Compound, Symmetry, experimental value, Functional, Result
LaSr₄Se₅, I4/mmm, -, r²SCAN+rVV10, luminous transmittance of a 10 nm thick film 92 %; hyperbolic bandwidth 0.38 eV; average interband ε₂ between 800 and 2500 nm 3.2
NiLa₂BaO₅, Immm, -, r²SCAN+U, effective hole mass parallel to a 1.0 m_e; hole mass parallel to the c-axis 2.1 m_e; hole effective mass along the b axis 17 m_e
YTi2Pt2In3, Amm2, -, r²SCAN, real dielectric function ε1(633 nm) 0.41; imaginary dielectric function ε2(633 nm) 26
SnTeS₄, P2/m, -, r²SCAN+rVV10, number of electrons in occupied 3p states per S atom 4.5; occupied S 3p band center relative to the valence band maximum -2.74 eV
LaPd3Ga9, C2/m, -, r²SCAN, "L* value 85; a* 0.00; CIELAB b* (+ yellow, − blue) 3; CIELAB chroma C* 3"
NbTa₁₄Hf, Cmmm, -, r²SCAN, Ta–Ta nearest-neighbor distance 2.81 angstrom; Hf–Ta nearest-neighbor distance 2.87 angstrom; Ta–Nb nearest-neighbor distance 2.87 angstrom
LiK₂SbS₄, I-42m, -, r²SCAN+rVV10 shifted to the HSE06 gap, long-wavelength limit of the optical refractive index n∞ 2.12; electronic contribution to the dielectric constant 4.48; index of refraction at 589 nm 2.21; long-wavelength birefringence 0.117; Δn at 589 nm 0.141; reciprocal dispersive power 15
MnFe₃V₂P₆O₂₄, P1, -, r²SCAN+U, number of electrons in occupied 3p states per P atom 1.0; occupied P 3p band center relative to the valence band maximum -5.87 eV; number of electrons in occupied 2p states per O atom 5.1; occupied O 2p band center relative to the valence band maximum -3.66 eV
Rh₂YbSiP, I4mm, -, r²SCAN, imaginary part of the dielectric constant due to interband transitions at 3 eV 10; imaginary part of the dielectric constant due to interband transitions at 5 eV 6.1
SnCs₂As₂Se₉, P2₁, SnCs2As2Se9 (monoclinic): band gap = 1.45 eV, r²SCAN, r2SCAN gap without SOC 0.92 eV
Fe₂VP₃O₁₂, C2/c, -, r²SCAN+U, ρ 3.48 g/cm³
AuMn₅Ti₆, Immm, -, r²SCAN, mean atoms-in-molecules (AIM) basin volume for Ti 11.2 Å^3; mean atoms-in-molecules (AIM) basin volume for Mn 17.6 Å^3; mean atoms-in-molecules (AIM) basin volume for Au 25.0 Å^3
IrSc₂Ge₂, P4/mbm, -, r²SCAN, ρ 8.20 g/cm³
Rh₈Mg₃Y, R3m, -, r²SCAN, number of electrons in occupied 4d states per Y atom 2.1; band center ε_4d − EF of occupied Y states -2.48 eV; number of electrons in occupied 4d states per Rh atom 8.4; band center ε_4d − EF of occupied Rh states -2.51 eV
Ru₅V₄Nb, P4/mmm, -, r²SCAN, elastic constant C11 405 GPa; elastic constant C12 170 GPa; elastic constant C13 188 GPa; elastic constant C33 367 GPa; elastic constant C44 91.7 GPa; elastic constant C66 95.2 GPa
PtNi₂, Immm, -, r²SCAN, imaginary part of the dielectric constant due to interband transitions at 3 eV 10; imaginary part of the dielectric constant due to interband transitions at 5 eV 5.2